DFT results

ωB97X-D3(BJ) run on gas-phase oxygen transfer Ru(CH3)Cp(CO) + N2O → RuO(CH3)Cp(CO) + N2 finished: q_Hirshfeld(Ru) in the first reactant = 0.32 e, length of the nitrogen–oxygen bond that reacts in the second reactant = 1.18 Å, N–O Mayer bond order in the second reactant (reacting bond) = 1.74, Hirshfeld atomic charge of N at the reaction center in reactant 2 = 0.22 e